[r2SCAN+rVV10] thallium bismuth disulfide (TlBiS₂) [R-3m, #166]: bulk/shear modulus ratio = 1.96, longitudinal sound velocity = 3.33 km s⁻¹, transverse speed of sound = 1.83 km s⁻¹, mean sound velocity v_m = 2.04 km s⁻¹, Debye temperature T_D = 203 K, κ_L,min = 0.44 W/mK